Q: What does EAM (force field) give for hcp Ta (remark: doubtful: it relaxed to a cell whose proportions differ from the given one's by over 8%)?
A: The energy per atom referenced to the P42/mnm structure is 61.21 meV atom⁻¹.